DFT results

Fe6Pd5Ni in #71 / PBEsol / aggregate compressional wave velocity VP 5.643 km/s / polycrystalline transverse sound velocity 2.995 km/s / Debye temperature ΘD from the average sound velocity 425.9 K